- copper (Cu) (Fm-3m, #225), B_i–S_Cu defect pair, 108-site supercell, 1.83 Å apart, sharing no host neighbours, B beside 4 Cu: r²SCAN relaxation volume change ΔV_rel on pairing -1.0 Å^3, greatest distance moved by a host atom 0.16 Å, net Bader charge of boron 0.27 e, d_min(B-Cu) 2.03 Å, net Bader charge of sulfur -1.02 e, d_min(S-Cu) 2.23 Å
- reaction [Te(OH)₃(H₂O)₂]⁺ ⇌ [TeO(OH)₂(H₂O)] + H₂O + H⁺ in aqueous solution: ωB97M-V/C-PCM//B3LYP-D4 with no outer waters and a literature proton hydration energy (remark: the same calculation in ωB97M-V/SMD missed its lab check) pKa (25 °C) -1.7